Simulation summary

Within r2SCAN+rVV10, orthorhombic Ba₃Mg₂Hf₃Bi₁₀ (Amm2, #38) is found to have a DOS within ~0.4 eV of E_F of 0.562 states/eV per atom.
V2Mo2Ge3Si5 (Amm2) was studied in r2SCAN, where its DOS within ~0.4 eV of E_F equals 0.340 states/eV per atom.
Within PBE, tetragonal Nb₅Ge₃ (I4/mcm, #140) (-4.5% biaxial strain in the (110) plane, other dimensions held) is found to have a DOS within ~0.4 eV of E_F of 0.422 states/eV per atom, a strain energy per atom of 105.4 meV atom⁻¹ and a direction-averaged in-plane stress σ_ip (positive for tension) of -24.28 GPa.
trigonal Ti₄Nb₂CN₅ (P-3m1, #164) (on the lattice of Hf4Nb2CN5) was studied in PBEsol, where its DOS within ~0.4 eV of E_F equals 0.417 states/eV per atom.
trigonal TiW₂MoS₈ (P3m1, #156) (-1.5% uniaxial strain along [11-20]) was studied in revTPSS (remark: doubtful: the average over energy may be far from the value at the Fermi level itself, and can even change the other way), where its DOS within ~0.4 eV of E_F equals 0.132 states/eV per atom.
monoclinic Co₃Pd₂Si₁₀ (C2/m, #12) was studied in PBEsol, where its DOS within ~0.4 eV of E_F equals 0.228 states/eV per atom.
orthorhombic Mo₂VN₃ (Pmn2₁, #31) was studied in PBE, where its DOS within ~0.4 eV of E_F equals 0.521 states/eV per atom.
trigonal CrMo₇N₈ (P3m1, #156) was studied in PBE, where its DOS within ~0.4 eV of E_F equals 0.443 states/eV per atom.
Within PBEsol, cubic TaSTe (F-43m, #216) (remark: doubtful: the average over energy may be far from the value at the Fermi level itself, and can even change the other way) is found to have a DOS within ~0.4 eV of E_F of 0.646 states/eV per atom.
orthorhombic Ni₄SiGe₃ (Pmn2₁, #31) was studied in PBEsol, where its DOS within ~0.4 eV of E_F equals 0.299 states/eV per atom.
Within PBE, rhombohedral HfZr₃Se₈ (R-3m, #166) (at 7.5 GPa) (remark: doubtful) is found to have a DOS within ~0.4 eV of E_F of 0.444 states/eV per atom.
Within LDA, HfZrN2 (Fdd2) is found to have a DOS within ~0.4 eV of E_F of 0.255 states/eV per atom.
trigonal Pb₂Si₄CGe₅ (P3m1, #156) (at 4.5 GPa) was studied in LDA, where its DOS within ~0.4 eV of E_F equals 0.364 states/eV per atom.
tetragonal CdGe₂ZnO₄ (P4mm, #99) (at 3 GPa) was studied in TPSS, where its DOS within ~0.4 eV of E_F equals 0.086 states/eV per atom.
Within r2SCAN, monoclinic Al₈C₃Si₃ (C2/m, #12) is found to have a DOS within ~0.4 eV of E_F of 0.226 states/eV per atom.
Within PBE, orthorhombic Ba₂CuCrF₈ (Fmmm, #69) (remark: doubtful) is found to have a DOS within ~0.4 eV of E_F of 0.389 states/eV per atom and a spin polarization around the Fermi energy of 43.35 %.